Simulation summary

NaH (P63/mmc), carriers: holes by full matrix elements in PBEsol, on HSE06's bands -> hole mobility from full matrix elements 11 cm²/(V s)
magnesium dihydride (No. 141), carriers: holes by full matrix elements in PBEsol, on HSE06's bands -> hole mobility from full matrix elements 130 cm²/(V s)